First-principles data

1T-HfS2 (P-3m1), Pd on Hf's site; DFT-HSE06; d_min(Pd–S), q = 0: 2.42 angstrom; off-center displacement of Pd (charge state 0): 0.00 angstrom; d_min(Pd–S), q = -1: 2.42 angstrom; off-center displacement of Pd (charge state -1): 0.00 angstrom; d_min(Pd–S), q = -2: 2.40 angstrom; off-center displacement of Pd (charge state -2): 0.03 angstrom